Formula, Symmetry, Case, Theory, Remark, Formation energy [eV]
famatinite-type InGa3P4, #121, "neutral antisite P on the Ga sublattice (site 1 of 2), 32-atom cell, μi = μi(pure element)", PET-OMat-S (machine-learned potential), -, 2.38
In6Ga2P3As5, #1, "neutral vacancy on the Ga sublattice (next to 1 As and 3 P), 32-atom cell, μi = μi(pure element)", DFT-PBEsol, -, 3.71
Cu2CdSnS3Se, #8, "neutral antisite Sn on the S sublattice (site 1 of 2), 32-atom cell, μi = μi(pure element)", DFT (LDA), doubtful: it includes the strain energy of another functional's geometry, 2.38
Sc5TeSe5, P-1, "neutral Sc-on-Se antisite (site 1 of 3), 33-atom cell, from the pure elements", AM05, doubtful: it includes the strain energy of another functional's geometry, 3.05
trinickel silicide (Ni3Si), #139, "neutral vacancy on the Ni sublattice (site 1 of 3), in the nickel-rich limit, using a cell of 32 atoms", MACE-MPA-0 (machine-learned potential), -, 1.24
K2NaSbCl6, #146, "neutral antisite Sb on the Cl sublattice (site 1 of 2), 30-atom cell, μi = μi(pure element)", PET-OMat-S (machine-learned potential), -, 3.51
Zr3CN, R3m, "neutral Zr vacancy (next to 3 C and 3 N), 35-atom cell, from the pure elements", DFT-PBEsol, -, 5.87
Hf2TiSe3Te3, #156, "neutral vacancy on the Se sublattice (site 3 of 3), 36-atom cell, μi = μi(pure element)", rVV10, -, 3.85
V2W3CN4, #156, "neutral vacancy on the W sublattice (site 3 of 3), 40-atom cell, μi = μi(pure element)", DFT-PBEsol, -, -1.02
TiNbMo6, #38, "neutral antisite Ti on the Mo sublattice (site 1 of 4), 32-atom cell, μi = μi(pure element)", PET-OMat-S (machine-learned potential), -, -0.04
Mg2CdZnS4, #156, "neutral vacancy on the Zn sublattice (site 2 of 2), 48-atom cell, μi = μi(pure element)", DFT-r2SCAN, doubtful: it includes the strain energy of another functional's geometry, 4.68
ZrMoS2Te2, P3m1, "neutral S vacancy (next to 3 Zr), 24-atom cell, from the pure elements", SevenNet-0 (machine-learned potential), doubtful: it includes the strain energy of another functional's geometry, 3.05
YGeBi, Cmcm, "neutral Y vacancy, 30-atom cell, from the pure elements", PET-OMAD-S (machine-learned potential), -, 3.38
Ni5ZnAl2, Cmmm, "neutral Zn vacancy, 32-atom cell, from the pure elements", DFT-r2SCAN, -, 2.18
Fr2KAgF6, #225, "neutral vacancy on the Fr sublattice, 30-atom cell, μi = μi(pure element)", DFT-r2SCAN, -, 5.08
Ba2Cu3BiO6, #123, "neutral vacancy on the Cu sublattice (10-fold site), 48-atom cell, μi = μi(pure element)", TM, doubtful: it includes the strain energy of another functional's geometry, 1.59